{"compound": "CrCo₂Ga Heusler alloy", "system": "silicon replacing gallium, 1 in 8", "method": "r²SCAN", "unit-cell edge length a [Å]": 5.662, "⟨d_NN⟩ (dopant site, 8-fold coordination) [Å]": 2.393, "volume change per atom [%]": -0.611}
{"compound": "Co₇Ni₂AgCu₂", "space_group": "Cm", "method": "PBEsol", "unit-cell edge length a [Å]": 12.76, "b [Å]": 3.513, "unit-cell edge length c [Å]": 7.168}
{"compound": "HfPd₅In₄", "space_group": "P4/mmm", "method": "r²SCAN", "unit-cell edge length a [Å]": 3.329, "unit-cell edge length c [Å]": 15.99}
{"compound": "IrSn", "space_group": "Cmcm", "method": "r²SCAN", "unit-cell edge length a [Å]": 3.999, "b [Å]": 6.911, "unit-cell edge length c [Å]": 5.641, "crystallographic density D_x [g/cm³]": 13.25, "mean nearest-neighbour distance [Å]": 2.703, "average distance between Sn and its 6 nearest neighbours [Å]": 2.703}